bare ruthenium (0001) substrate, band of the symmetric Ru-N stretch of N bonded to two C and two Ru (mixed with the motion of the slab's own bonds; one mode per cell) at the reacting site before the step SiMe3* → SiMe2* + Me* (earlier: SiMe3(NMe2) dissociates at its bond to NMe2), lateral cell size 1.0 nm² by rev-vdW-DF2 (remark: such values missed their lab check in r2SCAN+rVV10) => harmonic vibrational wavenumber ν̃ 299 cm⁻¹
atomic H adsorbed on Si-terminated CoSi2(111) precovered with 3.4 (EtCp) per nm², simulation cell of 1.49 nm² in the surface plane by RPBE//rev-vdW-DF2 (remark: the same calculation in rev-vdW-DF2 missed its lab check on clean surfaces; the layer has a lower arrangement that the search missed) => reaction energy of formation from gaseous H2 -0.37 eV
Fe-for-Zn substitution at the (21-30) 180° domain wall of wurtzite-structure ZnO, kinked IDB*, kink spacing 2½ cells, migrating by kink motion, charge state +1, one defect per 89 Å² of wall by r²SCAN+rVV10 => shortest bond length of Fe at its most favourable position at the domain wall 1.88 Å, Fe Bader charge at the energetically favoured wall site 1.74 e, magnetic moment of Fe (at its best place at the wall) 4.02 μB, shortest iron bond in the energetically preferred domain 1.89 Å, Bader partial charge of the iron atom in its preferred domain 1.74 e, magnetic moment of Fe (in its preferred domain) 4.02 μB
amorphous indium-zinc oxide (2:1 In:Zn), O atom (bonded to 4 In; 3.26 Å from the defect) at an O vacancy with one H 4.4 Å away (charge -1; as H on metal; the missing O was bonded to 2 In and 2 Zn; the metals nearest to the vacant site are In at 1.8 Å, In at 2.0 Å, Zn at 2.2 Å, Zn at 3.2 Å and In at 3.5 Å) by r2SCAN meta-GGA (remark: such values missed their lab check; a learned potential made the glass; the structure isn't a minimum in HSE06; it may ionize in a larger cell; metals trap two of the electrons, and in HSE06 such forms are almost never as stable as charge +1) => ¹⁷O quadrupole coupling C_Q (eQV_zz/h) -2.30 MHz, quadrupolar asymmetry parameter ηQ 0.68
amorphous oxide with a metal composition of In:Ga:Zn = 2:1:1, In atom (bonded to 5 O at 2.07 to 2.22 Å), pristine, quenched model 8 by HSE06 on r²SCAN geometries (remark: such values missed their lab check, which had only other elements; a learned potential made the glass) => ¹¹⁵In nuclear quadrupole coupling constant (C_Q) 177 MHz
the reaction Si2H6* → 2 SiH3* on Ru/Si-terminated CsCl-type RuSi(110) precovered with 6.2 CO per nm², 0.97 nm² cell by harmonic transition-state theory on optB88-vdW//rev-vdW-DF2 (remark: the same calculation in rev-vdW-DF2 missed its lab check on clean surfaces' barriers) => log10 of the backward rate constant in site⁻¹ s⁻¹ at 300 °C and unit coverages -6.1, decadic logarithm of the reactive sticking coefficient at 300 °C in the absence of blocking by the layer -6.8
bare α-Al2O3 (0001) substrate, Cl atom (bonded to Sn, and to Al of the surface) of intact adsorbed SnCl4, adsorbed at a surface density of 0.73 × 10¹⁴ per cm² by PBEsol ΔSCF on r²SCAN+rVV10 geometries (remark: its lab check passed, but had no case like this; partly dissociated, with a bond stretched by over 18%; at best metastable, as a reacted form is lower) => EB(Cl 2p3/2) (adsorbate-free surface E_vac = 0, calibrated to one experimental line) 204.28 eV
the reaction SiCl3OCH(CH2N(CH3)2)(CH3)* → SiCl2OCH(CH2N(CH3)2)(CH3)* + Cl* on Ni/Si-terminated NiSi(010) (axes b < a < c) by r²SCAN+rVV10//rev-vdW-DF2 (remark: not checked against measurements; the surface itself rearranges) => reaction energy E_rxn, non-interacting separate adsorbates -1.55 eV
amorphous SiO2 with 4.1 Si-CH3 per nm², C atom (in a molecule with no bond to the surface; bonded to 3 H and N; one of 4 alike) of intact adsorbed Hf(NEtMe)4, coverage 0.69 per nm² by PBEsol ΔSCF on r²SCAN+rVV10 geometries (remark: not checked against measurements; one small patch, and a learned potential made the glass) => carbon 1s core-electron binding-energy shift relative to C bonded to 3 H and N in gaseous Hf(NEtMe)4, averaged over 4 such atoms -0.73 eV
clean h-La2O3(0001) surface, band of the La-O stretch of O bonded to La and Mo (mixed with the antisymmetric La-O stretch of O bonded to three La and Mo; the lower in wavenumber of 2 such; 2 modes per cell) at the reacting site after the step MoO2Cl2 → MoO2Cl* + Cl*, lateral cell size 1.2 nm² by r²SCAN+rVV10 (remark: not checked against measurements; the product may have lower forms) => IR intensity per cell from the dynamic dipole normal to the surface 2.1 km/mol
hexagonal HfB2 [P6/mmm, No. 191], AlB2-type, (0001)[1-100] shear, other stress components relaxed by RPBE (remark: the same calculation in r2SCAN missed its lab check; in r2SCAN an instability sets in before the peak) => ideal shear strength (first maximum of the true stress) 39.8 GPa
unsupported (111) thin film of fluorite-structured CeO2 (Fm-3m) with 5 cation layers, 3 O removed per 51 Å² of each surface, with 2 F added in place of each by r²SCAN+rVV10 (remark: not checked against measurements) => cation layer 1–2 spacing (surface layer = 1, avg. of both sides) 3.149 Å, cation layer 2–3 spacing (surface layer = 1, avg. of both sides) 3.136 Å
diamond-cubic Ge [Fd-3m], C on Ge's site next to interstitial H, at the measured lattice, charge 0, spin 1/2, about C3v symmetry, nucleus: Ge with 4 Ge at 2.43 to 2.45 Å, 3.78 Å from the atom with the most spin, mean of 3 alike by DD-PBE0 on HSE06 geometries => net spin within the atom's Voronoi cell 0.034 electrons
complex of one oxygen vacancy and 2 hydrogen atoms near the a-ZrO2/a-SiO2 interface, 0.3 Å into the a-ZrO2 from interface 1 by HISS (remark: one site in one model; a metastable level in HSE06; the same calculation in HSE06 missed its lab check) => (+1/0) charge transition level above the a-ZrO2 VBM 2.22 eV
monoclinic ZrO2 [P21/c], Pt on Zr's site, charge -3, spin 1/2, about C1 symmetry, nucleus: O with 2 Zr at 1.98 to 2.09 Å and 1 Pt at 2.02 Å, 2.02 Å from the atom with the most spin by r²SCAN on HSE06 geometries (remark: this charge is never the stable one; in a test radical the isotropic part was over 25% off the all-electron value) => a_iso(¹⁷O) -22.3 MHz, ¹⁷O dipolar hyperfine coupling T (A∥ = a_iso + 2T) -2.85 MHz
hexagonal MoP [P-6m2, No. 187], isolated [2-1-10] nanowire with a diameter of 1.91 nm, made, 64-atom Mo32P32 repeat unit by RPBE on rescaled r²SCAN geometries => g(EF), electronic density of states per atom at the Fermi level 0.693 states/(eV atom)
V2N [P-31m], Mo on V's site, rich limits set by the pure elements or spontaneous vacancies, ignoring other compounds by RPBE on r²SCAN geometries (remark: not checked against measurements) => Mo impurity formation energy in the V-rich limit, referenced to bulk Mo 1.06 eV, Mo impurity formation energy in the N-rich limit, referenced to bulk Mo -0.21 eV
Al(Me-amd)(CH3)2 adsorbed on Co(0001), Me-amd: N,N'-dimethylacetamidinate by rev-vdW-DF2 (remark: this method missed its lab check on binding energies) => Gibbs adsorption energy within the harmonic approximation at 200 °C and 10 Pa -0.03 eV
the reaction RuCl2(CO)3(g) + Al(CH3)3(g) → RuAl(s) + 1/2 C2H6(g) + 2 CH3Cl(g) + 3 CO(g) by CCSD(T) with measured sublimation enthalpies and rev-vdW-DF2's formation energy of the solid => heat of reaction at 298 K (ΔH) 0.03 eV
wurtzite ZnO [P63mc], Sr on Zn's site, neutral by HSE06 (partly with r²SCAN force constants) + T-matrix (remark: not checked against measurements) => lowest resonant phonon-scattering frequency, sharp or broad, from the scattering phase shifts 2.0 THz
gaseous SeH(tBu), name: (tert-butyl)hydridoselenium by binary-encounter-Bethe (BEB) theory on G0W0 levels//ωB97X-D3(BJ) (remark: not checked against measurements) => total electron-impact ionization cross section at 10 eV 0.362 Å², total electron-impact ionization cross section at 12 eV 1.05 Å², total electron-impact ionization cross section at 15 eV 2.92 Å², total electron-impact ionization cross section at 20 eV 6.81 Å², total electron-impact ionization cross section at 30 eV 12.2 Å², total electron-impact ionization cross section at 50 eV 16.1 Å²
clean (10-10) surface of GaN, reaction N2H4(g) → NH2* + NH2* (dissociative adsorption; NH2 goes to the Ga atom and NH2 to the N atom) at two top atoms that face each other across a trough (bare Ga and bare N), 1.32 nm² slab cell by transition-state theory on RPBE//r²SCAN+rVV10 (remark: r2SCAN+rVV10 missed its lab check on barriers) => log10 of the gas-surface reaction rate in s⁻¹ per free site at a reactant gas pressure of 1 Torr and 700 °C -3.1, log10 of the gas-surface reaction rate in s⁻¹ per free site at a reactant gas pressure of 1 Torr and 900 °C -2.1, log10 of the gas-surface reaction rate in s⁻¹ per free site at a reactant gas pressure of 1 Torr and 1100 °C -1.3, log10 of the rate constant in s⁻¹ from the adsorbed state at 700 °C 3.3, log10 of the rate constant in s⁻¹ from the adsorbed state at 900 °C 5.3, log10 of the rate constant in s⁻¹ from the adsorbed state at 1100 °C 6.7
ScBr3* → ScBr2* + Br* on Al/Sc-terminated Al3Sc(111) with 5.2 preadsorbed C2H5 per nm², simulation cell of 1.16 nm² in the surface plane by rev-vdW-DF2 (remark: this method missed its lab check on clean surfaces' barriers; the layer rearranges into a higher form than its reference, and a lower one may exist; getting through the layer probably has a higher barrier; it binds differently on the clean surface) => TS energy shift, covered minus clean surface, gas-referenced 1.95 eV
a shorted capacitor of polar (Pca21) Hf0.5Zr0.5O2 (001) between Mo(110) electrodes, 8 cation planes thick, ordered alloy, bcc Mo strained to fit the film, abrupt single-domain model, polarization counted from cubic fluorite, with La in place of all the outermost cations and 1/2 O removed for each outermost cation at its top interface, at the bottom electrode by RPBE on r²SCAN+rVV10 geometries (remark: the same calculation in r2SCAN+rVV10 missed its lab check; includes any change in the interface's bonding) => change in electron Schottky barrier height on polarization reversal (P away from minus toward the electrode) 0.09 eV
fcc Cu Σ3(112)[1-10] symmetrical tilt grain boundary with Au solute, substituted for the most compressed Cu atom, one solute atom per 0.63 nm² of grain boundary by r2SCAN meta-GGA (remark: this method missed its lab check) => E_seg relative to a substitutional site in bulk Cu (negative if bound) 0.21 eV
gaseous Zn(NCO)2, name: bis(isocyanato)zinc by G0W0@ωB97X-D3(BJ)//ωB97X-D3(BJ) (remark: not checked against measurements) => vertical ionization energy from occupied level 8 (counted from the HOMO, degenerate levels as one) 17.4 eV, vertical ionization energy from occupied level 9 (counted from the HOMO, degenerate levels as one) 17.7 eV, vertical ionization energy from occupied level 10 (counted from the HOMO, degenerate levels as one) 19.0 eV, vertical ionization energy from occupied level 11 (counted from the HOMO, degenerate levels as one) 20.5 eV, vertical ionization energy from occupied level 12 (counted from the HOMO, degenerate levels as one) 28.8 eV, vertical ionization energy from occupied level 13 (counted from the HOMO, degenerate levels as one) 33.7 eV
solid phase of Os3(CO)10H2, molecular solid, space group: P-1, formula units per primitive cell: 2 by rev-vdW-DF2 (remark: this method missed its lab check on differences between like compounds; melting and decomposition are ignored; this method overstates metal-organics' vapor pressures, on average over tenfold; this functional's sublimation energies depend on the pseudopotentials) => log10(p_vap/Pa) at 0 °C -1.0, log10(p_vap/Pa) at 25 °C 0.6, log10(p_vap/Pa) at 50 °C 2.0, log10(p_vap/Pa) at 100 °C 4.1, T_sub(P_vap = 1 Torr) 327 K
tetragonal Al3V [I4/mmm, No. 139], D0₂₂, [110] uniaxial-stress tension (transverse and shear stresses zero) by r2SCAN meta-GGA => smallest vanadium–aluminum separation at maximum stress between atoms that were neighbours at zero strain 2.63 Å, longest V-Al distance at maximum stress among pairs that are neighbours in the undeformed lattice 3.11 Å, smallest aluminum–aluminum separation at maximum stress between atoms that were neighbours at zero strain 2.63 Å, d_max(Al–Al) at peak stress over the neighbour pairs of the undeformed lattice 3.11 Å
aqueous conversion of [TeF2(OH)3]⁻ (distorted square pyramidal, singlet) to [TeOF2(OH)]⁻ (seesaw, singlet), stoichiometry completed with H₂O(l) by ωB97M-V/SMD//B3LYP-D4 with no outer waters (remark: not checked against measurements) => ΔG°(25 °C) -19.8 kJ/mol
O3* → O2* + O* on Ir(111) precovered with 1.9 hfac nm⁻², 1.61 nm² cell, hfac: hexafluoroacetylacetonate by RPBE//rev-vdW-DF2 (remark: no saddle, as the path falls straight to the products; the top lies below the separated reactants or products) => highest energy on the proposed pathway, referenced to products adsorbed on separate slabs 2.00 eV, apparent barrier along the proposed path, referenced to the gas-phase reactant -1.33 eV
H_i in a-InGaZnO4 (quench rate 270 K/ps), 168-atom supercell, sample 1, EF at the CBM, referenced to ½H2 by HISS (remark: a learned potential made the glass; not checked against measurements) => formation energy E_f at the most favorable site for charge -1, with the -1 state restricted to the hydride 0.18 eV
bare tungsten (110) substrate, band of the rock of CH3 bonded to C (mixed with the twist of CH2 bonded to C and S; the higher in wavenumber of 2 such; one mode per cell) at the reacting site after the step EtSH → SEt* + H* (EtSH dissociates at a bond to H), lateral cell size 1.1 nm² by DFT (PBEsol) (remark: such values missed their lab check in r2SCAN+rVV10; the product may have lower forms) => harmonic vibrational wavenumber ν̃ 1193 cm⁻¹